DFT results

a shorted capacitor of wurtzite Al0.67Sc0.33N (0001) between Mo(110) electrodes, 8 cation planes thick, ordered alloy with zigzag chains of the rarer cation, bcc Mo strained to fit the film, abrupt single-domain model, with Nb in place of the metal of the electrode's first plane at its top interface, polarized toward the top interface, planes counted from the interface that the polarization points away from by r2SCAN+rVV10 (remark: not checked against measurements) => N(EF) in cation plane 7 0.0085 per eV per cation, N(EF) in cation plane 8 0.059 per eV per cation
short-circuited Mo(110)/Hf0.5Zr0.5O2(001)/Mo(110) capacitor with a polar Pca2_1 film, 8 cation planes thick, ordered alloy, bcc Mo strained to fit the film, abrupt single-domain model, polarization counted from cubic fluorite, with Zn in place of all the outermost cations and 1 O removed for each outermost cation at its top interface, polarized toward the top interface, planes counted from the interface that the polarization points away from by r2SCAN+rVV10 (remark: not checked against measurements; the film became distorted at an interface) => N(EF) in cation plane 7 0.010 per eV per cation, N(EF) in cation plane 8 0.075 per eV per cation
a shorted capacitor of wurtzite AlN (0001) between Pt(111) electrodes, 8 cation planes thick, fcc Pt strained to fit the film, abrupt single-domain model, with 1/3 H added for each outermost cation at its top interface, polarized away from the top interface, planes counted from the interface that the polarization points away from by r2SCAN+rVV10 (remark: not checked against measurements; an electrode reconstructed) => N(EF) in cation plane 7 0.0046 per eV per cation, N(EF) in cation plane 8 0.0095 per eV per cation
shorted capacitor of wurtzite Al0.67Sc0.33N (0001) on Pt(111) and under W-ended WN(0001), 8 cation planes thick, ordered alloy with zigzag chains of the rarer cation, fcc Pt and NiAs-type WN strained to fit the film, abrupt single-domain model, polarized toward the top interface, planes counted from the interface that the polarization points away from by r2SCAN+rVV10 (remark: not checked against measurements) => N(EF) in cation plane 7 0.014 per eV per cation, N(EF) in cation plane 8 0.079 per eV per cation
polar Pca2_1 Hf0.5Zr0.5O2(001) slab between the Ti faces of two TiN(111) electrodes shorted together, 8 cation planes thick, ordered alloy, rock-salt TiN strained to fit the film, abrupt single-domain model, polarization counted from cubic fluorite, polarized from bottom to top, with one added O atom between cation planes 3 and 4 from the bottom, one per 79 Å², neutral cell, planes counted from the interface that the polarization points away from by r2SCAN+rVV10 (remark: not checked against measurements; the film became distorted at an interface) => N(EF) in cation plane 7 0.032 per eV per cation, N(EF) in cation plane 8 0.27 per eV per cation
short-circuited W(110)/HfO2(001)/W(110) capacitor with a polar Pca2_1 film, 8 cation planes thick, bcc W strained to fit the film, abrupt single-domain model, polarization counted from cubic fluorite, polarized from bottom to top, with one O moved from the film's outermost layer into the electrode at the bottom interface, one per 79 Å², neutral cell, planes counted from the interface that the polarization points away from by r2SCAN+rVV10 (remark: not checked against measurements) => N(EF) in cation plane 7 0.0085 per eV per cation, N(EF) in cation plane 8 0.24 per eV per cation
Pca2_1 Hf0.5Zr0.5O2(001) ferroelectric capacitor with Si-terminated MoSi2(001) electrodes under short-circuit boundary conditions, 8 cation planes thick, ordered alloy, tetragonal MoSi2 strained to fit the film, abrupt single-domain model, polarization counted from cubic fluorite, polarized from bottom to top, with one O moved from the film's outermost layer into the electrode at the top interface, one per 53 Å², neutral cell, planes counted from the interface that the polarization points away from by r2SCAN+rVV10 (remark: not checked against measurements) => N(EF) in cation plane 7 0.0057 per eV per cation
Ni(001)/wz-AlN(0001)/Ni(001) heterostructure under short-circuit conditions, 8 cation monolayers numbered in the direction of the polarization, single-domain state, abrupt contacts to face-centred cubic Ni strained onto the film by r2SCAN+rVV10 (remark: not checked against measurements; the electrode is strained by up to 5.8%) => N(EF) in cation plane 7 0.0045 per eV per cation, N(EF) in cation plane 8 0.014 per eV per cation
short-circuited HfN(111)/Al0.75Y0.25N(0001)/HfN(111) capacitor with a wurtzite film and N-terminated electrodes, film thickness: 8 cation planes, alloy order: zigzag minority-cation chains, electrodes: rock-salt HfN strained to the film, interfaces: abrupt, single domain, plane order: tail to head of P by r2SCAN+rVV10 (remark: not checked against measurements; an electrode reconstructed) => N(EF) in cation plane 7 0.00041 per eV per cation, N(EF) in cation plane 8 0.0045 per eV per cation
a shorted capacitor of polar (Pca21) Hf0.5Zr0.5O2 (001) between Ta-ended TaN(111) electrodes, 8 cation planes thick, ordered alloy, rock-salt TaN strained to fit the film, abrupt single-domain model, polarization counted from cubic fluorite, with 1/2 H added for each outermost cation at its top interface, polarized away from the top interface, planes counted from the interface that the polarization points away from by r2SCAN+rVV10 (remark: not checked against measurements) => N(EF) in cation plane 7 0.0078 per eV per cation, N(EF) in cation plane 8 0.18 per eV per cation
short-circuited Nb(110)/Hf0.5Zr0.5O2(001)/Nb(110) capacitor with a polar Pca2_1 film, 8 cation planes thick, ordered alloy, bcc Nb strained to fit the film, abrupt single-domain model, polarization counted from cubic fluorite, polarized from bottom to top, with one O moved from the film's outermost layer into the electrode at the bottom interface, one per 79 Å², neutral cell, planes counted from the interface that the polarization points away from by r2SCAN+rVV10 (remark: not checked against measurements) => N(EF) in cation plane 7 0.017 per eV per cation, N(EF) in cation plane 8 0.24 per eV per cation
a shorted capacitor of tetragonal (P4mm) BaTiO3 (001) on SrO-ended SrRuO3(001) and under TiN(001), 17 cation planes thick, ending in TiO2, cubic perovskite SrRuO3 and rock-salt TiN strained to fit the film, abrupt single-domain model, polarized away from the top interface, reached by spontaneous reversal from the opposite polarity, planes counted from the interface that the polarization points away from by r2SCAN+rVV10 (remark: not checked against measurements; the top electrode is strained by up to 6.1%) => N(EF) in cation plane 7 0.0053 per eV per cation, N(EF) in cation plane 8 6.1e-05 per eV per cation, N(EF) in cation plane 9 0.0035 per eV per cation, N(EF) in cation plane 10 4.1e-05 per eV per cation, N(EF) in cation plane 11 0.0025 per eV per cation, N(EF) in cation plane 12 3.1e-05 per eV per cation
short-circuited W(110)/ZrO2(001)/W(110) capacitor with a polar Pca2_1 film, 8 cation planes thick, bcc W strained to fit the film, abrupt single-domain model, polarization counted from cubic fluorite, with 1 O added for each outermost cation at its top interface, polarized away from the top interface, planes counted from the interface that the polarization points away from by r2SCAN+rVV10 (remark: not checked against measurements) => N(EF) in cation plane 7 0.0082 per eV per cation, N(EF) in cation plane 8 0.20 per eV per cation